Computed values

Formula  Space group  Case  Method  Remark  Result
4H-SiC  -  complex of vanadium replacing silicon and beryllium replacing silicon, 4H polytype, charge -2, spin 1/2, on the hexagonal site of Si and the quasi-cubic site of Si, about Cs symmetry, nucleus: C with 3 Si at 1.86 to 1.87 Å and 1 V at 2.09 Å, 2.09 Å from the atom with the most spin  r2SCAN on HSE06 geometries  -  Voronoi spin population of the atom 0.006 electrons
wurtzite GaN  P6_3mc  Li_Ga–Fe_Ga, charge -2, spin 5/2, about Cs symmetry, nucleus: Fe with 4 N at 1.88 to 2.02 Å, part of the defect and with the most spin  r2SCAN on HSE06 geometries  -  Voronoi spin population of the atom 3.966 electrons
diamond-cubic Ge  -  V_Ge–In_Ge, at the measured lattice, charge 0, spin 1/2, about C2h symmetry, nucleus: Ge with 3 Ge at 2.45 to 2.49 Å and 1 In at 2.90 Å, 3.8 Å from the atom with the most spin, mean of 4 alike  PBEsol on HSE06 geometries  probably depends on the cell's size; sensitive to the k-mesh  Voronoi spin population of the atom 0.007 electrons
zinc-blende GaAs  F-43m  Se on As's site next to a vacancy of Ga, charge -1, spin 1/2, about Cs symmetry, nucleus: Ga with 4 As at 2.43 to 2.48 Å, 2.43 Å from the atom with the most spin, mean of 2 alike  PBEsol on HSE06 geometries  probably depends on the cell's size  Voronoi spin population of the atom 0.009 electrons
HfZrO4  Pc  C on O's site next to N on O's site, polar orthorhombic phase, Hf and Zr in alternate (001) planes, charge 0, spin 1/2, on the O site with 2 Hf and 2 Zr at a mean 2.19 Å and the O site with 2 Hf and 2 Zr at a mean 2.19 Å, about C1 symmetry, nucleus: Hf with 6 O at 2.03 to 2.39 Å and 1 C at 2.60 Å, 2.6 Å from the atom with the most spin  r2SCAN on HSE06 geometries  -  Voronoi spin population of the atom 0.047 electrons
monoclinic HfO2  P21/c  Nb on Hf's site next to Sr on Hf's site, charge -2, spin 1/2, about C1 symmetry, nucleus: Hf with 7 O at 2.05 to 2.24 Å, 3.39 Å from the atom with the most spin  r2SCAN on HSE06 geometries  -  Voronoi spin population of the atom 0.007 electrons
baddeleyite (ZrO2)  -  V_O–Sc_Zr, charge 0, spin 1/2, on the O site with 3 Zr at a mean 2.09 Å, about C1 symmetry, nucleus: Zr with 6 O at 2.04 to 2.26 Å, 3.45 Å from the atom with the most spin  DFT-HSE06  -  Voronoi spin population of the atom 0.233 electrons; s contribution to the site's PAW-sphere spin magnetisation 0.018 electrons; p-orbital spin population in the atom's PAW sphere 0.005 electrons; N_d↑ − N_d↓ in the atom's PAW sphere 0.098 electrons; f-orbital spin population in the atom's PAW sphere 0.001 electrons
zircon-type HfSiO4  -  V_O–F_O, charge 0, spin 1/2, about Cs symmetry, nucleus: Hf with 7 O at 2.08 to 2.27 Å, 2.98 Å from the atom with the most spin  PBEsol on HSE06 geometries  this charge is never the stable one  Voronoi spin population of the atom 0.064 electrons
C  Fd-3m  Mg on C's site next to Si on C's site, charge +1, spin 1/2, about Cs symmetry, nucleus: C with 3 C at 1.47 to 1.66 Å and 1 Mg at 1.82 Å, 2.97 Å from the atom with the most spin, mean of 2 alike  r2SCAN on HSE06 geometries  probably depends on the cell's size  Voronoi spin population of the atom 0.036 electrons
hexagonal La2O3  P-3m1  F on O's site next to a vacancy of O, charge -3, spin 1, on the O site with 6 La at a mean 2.73 Å and the O site with 4 La at a mean 2.39 Å, about C1 symmetry, nucleus: La with 6 O at 2.31 to 2.72 Å and 1 F at 2.95 Å, 3.83 Å from the atom with the most spin  r2SCAN on HSE06 geometries  the ground state is unsure  Voronoi spin population of the atom 0.164 electrons
diamond cubic Si  Fd-3m  complex of vanadium in an interstitial position and a gold substitutional, charge +1, spin 1/2, about C2v symmetry, nucleus: V with 9 Si at 2.43 to 2.77 Å and 1 Au at 2.75 Å, part of the defect and with the most spin  DD-PBE0 on HSE06 geometries  the ground state is unsure; may be spin-contaminated  Voronoi spin population of the atom 1.799 electrons
zinc blende Si0.5Ge0.5  -  Cr_i center, an ordered alloy, charge +1, spin 5/2, about Td symmetry, nucleus: Si with 4 Ge at 2.40 Å, 6.07 Å from the atom with the most spin, mean of 12 alike  r2SCAN on HSE06 geometries  -  Voronoi spin population of the atom 0.006 electrons
α-quartz SiO2  P3221  S on O's site next to a vacancy of Si, charge +1, spin 1/2, about C1 symmetry, nucleus: Si with 4 O at 1.59 to 1.64 Å, 2.99 Å from the atom with the most spin  r2SCAN on HSE06 geometries  this charge is never the stable one  Voronoi spin population of the atom 0.006 electrons
cubic Y2O3  -  Zr_Y–Zr_Y, charge -1, spin 1/2, on the Y site with 6 O at a mean 2.28 Å and the Y site with 6 O at a mean 2.28 Å, about C1 symmetry, nucleus: Y with 6 O at 2.25 to 2.36 Å, 3.76 Å from the atom with the most spin  DD-PBE0 on HSE06 geometries  -  Voronoi spin population of the atom 0.061 electrons
anatase TiO2  I4_1/amd  Mn_Ti center, charge 0, spin 3/2, about D2d symmetry, nucleus: Ti with 6 O at 1.91 to 1.99 Å, 3.02 Å from the atom with the most spin, mean of 4 alike  DFT-HSE06  -  Voronoi spin population of the atom 0.006 electrons; s contribution to the site's PAW-sphere spin magnetisation 0.001 electrons; p-orbital spin population in the atom's PAW sphere 0.001 electrons; N_d↑ − N_d↓ in the atom's PAW sphere 0.005 electrons
zinc blende GaP  -  Si_Ga–N_P, charge 0, spin 1/2, about Cs symmetry, nucleus: Ga with 4 P at 2.35 to 2.42 Å, 4.08 Å from the atom with the most spin  PBEsol on HSE06 geometries  probably depends on the cell's size  Voronoi spin population of the atom 0.012 electrons